r2SCAN predicts that AgSc(SeO3)2 (Pnma, No. 62) has an energy above hull of 0.0 meV/atom, a cohesive energy of 4.43 eV/atom and a density of 4.71 g/cm³.